First-principles data

crystal; space group; theory; result
Ti4CrSb2; I4/mcm, No. 140; r²SCAN; "field gradient Vzz (Ti) 1.59 ×10²¹ V/m²; field gradient's asymmetry (Ti) 0.16; quadrupole coupling size (Ti) 9.51 MHz; highest NQR line (Ti) 2.03 MHz; field gradient Vzz (Cr) -1.89 ×10²¹ V/m²; field gradient's asymmetry (Cr) 0.00"
YIn(BO3)2; R-3, No. 148; r²SCAN; "field gradient Vzz (B) 2.75 ×10²¹ V/m²; field gradient's asymmetry (B) 0.00; quadrupole coupling size (B) 2.70 MHz; highest NQR line (B) 1.35 MHz; field gradient Vzz (O) -6.57 ×10²¹ V/m²; field gradient's asymmetry (O) 0.79"
Mg30CrVO32; P4/mmm, No. 123; r2SCAN+U; "field gradient Vzz (Cr) -10.2 ×10²¹ V/m²; field gradient's asymmetry (Cr) 0.00; quadrupole coupling size (Cr) 37.1 MHz; highest NQR line (Cr) 18.6 MHz; field gradient Vzz (V) 0.33 ×10²¹ V/m²; field gradient's asymmetry (V) 0.00"
Ti12CoIn3; P4/mmm, No. 123; r²SCAN; "field gradient Vzz (Co) 4.19 ×10²¹ V/m²; field gradient's asymmetry (Co) 0.00; quadrupole coupling size (Co) 42.5 MHz; highest NQR line (Co) 9.11 MHz"
Ag7Hf6F31; R-3, No. 148; r²SCAN; "field gradient Vzz (Hf) 20.1 ×10²¹ V/m²; field gradient's asymmetry (Hf) 0.13; quadrupole coupling size (Hf) 1634 MHz; highest NQR line (Hf) 350 MHz"
C10H12Cl2N4O2Zn; P-1, No. 2; r2SCAN+rVV10; "field gradient Vzz (Zn) -7.17 ×10²¹ V/m²; field gradient's asymmetry (Zn) 0.85; quadrupole coupling size (Zn) 21.2 MHz; highest NQR line (Zn) 5.73 MHz"
Sc5HfC4; C2/m; r²SCAN; "field gradient Vzz (Hf) -3.37 ×10²¹ V/m²; field gradient's asymmetry (Hf) 0.20; quadrupole coupling size (Hf) 275 MHz; highest NQR line (Hf) 58.6 MHz"
Ta3Rh4Pd; Pmma, No. 51; r²SCAN; "field gradient Vzz (Pd) -5.64 ×10²¹ V/m²; field gradient's asymmetry (Pd) 0.16; quadrupole coupling size (Pd) 90.0 MHz; highest NQR line (Pd) 26.9 MHz"
Ca2LaZn; P4mm, No. 99; r²SCAN; "field gradient Vzz (La) -3.55 ×10²¹ V/m²; field gradient's asymmetry (La) 0.00; quadrupole coupling size (La) 17.7 MHz; highest NQR line (La) 3.79 MHz; field gradient Vzz (Zn) -0.21 ×10²¹ V/m²; field gradient's asymmetry (Zn) 0.00"
La2AgAu; Pmc21, No. 26; r²SCAN; "field gradient Vzz (Ag) -6.73 ×10²¹ V/m²; field gradient's asymmetry (Ag) 0.61"
C6H10Cu2N20; P21/c, No. 14; r2SCAN+rVV10; "field gradient Vzz (Cu) -9.34 ×10²¹ V/m²; field gradient's asymmetry (Cu) 0.26; quadrupole coupling size (Cu) 49.7 MHz; highest NQR line (Cu) 25.1 MHz"
Sr3Ni2Zn9; Immm, No. 71; r²SCAN; "field gradient Vzz (Ni) 2.67 ×10²¹ V/m²; field gradient's asymmetry (Ni) 0.55; quadrupole coupling size (Ni) 10.4 MHz; highest NQR line (Ni) 5.48 MHz"
Mn2ZnC; R3m, No. 160; r²SCAN; "field gradient Vzz (Zn) -6.14 ×10²¹ V/m²; field gradient's asymmetry (Zn) 0.00; quadrupole coupling size (Zn) 18.1 MHz; highest NQR line (Zn) 5.43 MHz; field gradient Vzz (C) 0.47 ×10²¹ V/m²; field gradient's asymmetry (C) 0.00"
TlIn4S5Br; P21/m; r²SCAN; "field gradient Vzz (Tl) -5.13 ×10²¹ V/m²; field gradient's asymmetry (Tl) 0.24; field gradient Vzz (Br) -12.0 ×10²¹ V/m²; field gradient's asymmetry (Br) 0.23; quadrupole coupling size (Br) 89.8 MHz; highest NQR line (Br) 45.3 MHz"
K2SnCl2F4; I4/mmm, No. 139; r²SCAN; "field gradient Vzz (K) -3.02 ×10²¹ V/m²; field gradient's asymmetry (K) 0.00; quadrupole coupling size (K) 4.40 MHz; highest NQR line (K) 2.20 MHz; field gradient Vzz (Sn) 3.66 ×10²¹ V/m²; field gradient's asymmetry (Sn) 0.00"
SnO; Pmn21, No. 31; r2SCAN+rVV10; "field gradient Vzz (Sn) -24.8 ×10²¹ V/m²; field gradient's asymmetry (Sn) 0.39; field gradient Vzz (O) -6.42 ×10²¹ V/m²; field gradient's asymmetry (O) 0.10; quadrupole coupling size (O) 3.97 MHz; highest NQR line (O) 1.19 MHz"
K3(AsF6)Cl2; C2/m, No. 12; r²SCAN; "field gradient Vzz (As) 1.07 ×10²¹ V/m²; field gradient's asymmetry (As) 0.22; quadrupole coupling size (As) 8.07 MHz; highest NQR line (As) 4.07 MHz; field gradient Vzz (Cl) 2.38 ×10²¹ V/m²; field gradient's asymmetry (Cl) 0.19"
ScZr2Au3; Cmmm, No. 65; r²SCAN; "field gradient Vzz (Sc) 1.90 ×10²¹ V/m²; field gradient's asymmetry (Sc) 0.35; quadrupole coupling size (Sc) 10.1 MHz; highest NQR line (Sc) 2.14 MHz"
Cs3AcSc2Te6; C2/m; r2SCAN+rVV10; "field gradient Vzz (Sc) 0.168 ×10²¹ V/m²; field gradient's asymmetry (Sc) 0.44; quadrupole coupling size (Sc) 0.893 MHz; highest NQR line (Sc) 0.188 MHz; field gradient Vzz (Ac) 9.02 ×10²¹ V/m²; field gradient's asymmetry (Ac) 0.19"
Ni5Zn2Ga; I4/mmm; r²SCAN; "field gradient Vzz (Zn) -1.02 ×10²¹ V/m²; field gradient's asymmetry (Zn) 0.00; quadrupole coupling size (Zn) 3.00 MHz; highest NQR line (Zn) 0.899 MHz; field gradient Vzz (Ga) -0.04 ×10²¹ V/m²"
La2ZnAl; P4/mmm, No. 123; r²SCAN; "field gradient Vzz (La) -3.24 ×10²¹ V/m²; field gradient's asymmetry (La) 0.00; quadrupole coupling size (La) 16.2 MHz; highest NQR line (La) 3.46 MHz; field gradient Vzz (Zn) 0.64 ×10²¹ V/m²; field gradient's asymmetry (Zn) 0.00"
LiPmS2; R-3m, No. 166; r²SCAN; "field gradient Vzz (Li) 0.028 ×10²¹ V/m²; field gradient's asymmetry (Li) 0.00; quadrupole coupling size (Li) 0.027 MHz; highest NQR line (Li) 0.013 MHz; field gradient Vzz (S) -0.35 ×10²¹ V/m²; field gradient's asymmetry (S) 0.00"
LaRhPF; P4/nmm; r²SCAN; "field gradient Vzz (P) -3.25 ×10²¹ V/m²; field gradient's asymmetry (P) 0.00; field gradient Vzz (F) 1.77 ×10²¹ V/m²; field gradient's asymmetry (F) 0.00"
Y6Mg5Sb; Cmmm, No. 65; r²SCAN; "field gradient Vzz (Sb) 2.77 ×10²¹ V/m²; field gradient's asymmetry (Sb) 0.40; quadrupole coupling size (Sb) 36.4 MHz; highest NQR line (Sb) 10.6 MHz"
Li3V2F8; P21/c; r2SCAN+U; "field gradient Vzz (V) -4.50 ×10²¹ V/m²; field gradient's asymmetry (V) 0.83; quadrupole coupling size (V) 5.65 MHz; highest NQR line (V) 1.12 MHz"
CaZn2MnF8; I-4, No. 82; r2SCAN+U; "field gradient Vzz (Ca) -0.46 ×10²¹ V/m²; field gradient's asymmetry (Ca) 0.00; quadrupole coupling size (Ca) 0.453 MHz; highest NQR line (Ca) 0.097 MHz; field gradient Vzz (Mn) 0.022 ×10²¹ V/m²; field gradient's asymmetry (Mn) 0.00"
ZrI3; P63/mcm, No. 193; r2SCAN+rVV10; "field gradient Vzz (Zr) -10.6 ×10²¹ V/m²; field gradient's asymmetry (Zr) 0.00; quadrupole coupling size (Zr) 45.2 MHz; highest NQR line (Zr) 13.6 MHz; field gradient Vzz (I) -16.6 ×10²¹ V/m²; field gradient's asymmetry (I) 0.90"
La9Mg5Ni4; P4/mmm, No. 123; r²SCAN; "field gradient Vzz (Ni) -4.80 ×10²¹ V/m²; field gradient's asymmetry (Ni) 0.08; quadrupole coupling size (Ni) 18.8 MHz; highest NQR line (Ni) 9.42 MHz"
LaScZn3; Cmcm, No. 63; r²SCAN; "field gradient Vzz (La) 13.0 ×10²¹ V/m²; field gradient's asymmetry (La) 0.06; quadrupole coupling size (La) 64.6 MHz; highest NQR line (La) 13.8 MHz; field gradient Vzz (Sc) 1.21 ×10²¹ V/m²; field gradient's asymmetry (Sc) 0.42"
Ca2Ni2GeSi; P4mm, No. 99; r²SCAN; "field gradient Vzz (Ni) 0.35 ×10²¹ V/m²; field gradient's asymmetry (Ni) 0.82; quadrupole coupling size (Ni) 1.38 MHz; highest NQR line (Ni) 0.767 MHz; field gradient Vzz (Ge) 1.61 ×10²¹ V/m²; field gradient's asymmetry (Ge) 0.00"
Sc5As2; C2/c; r²SCAN; "field gradient Vzz (As) 5.85 ×10²¹ V/m²; field gradient's asymmetry (As) 0.88; quadrupole coupling size (As) 44.0 MHz; highest NQR line (As) 24.7 MHz"
Na2Zn3(SeO3)4·2H2O; C2/c, No. 15; r2SCAN+rVV10; "field gradient Vzz (Na) 0.75 ×10²¹ V/m²; field gradient's asymmetry (Na) 0.32; quadrupole coupling size (Na) 1.90 MHz; highest NQR line (Na) 0.964 MHz"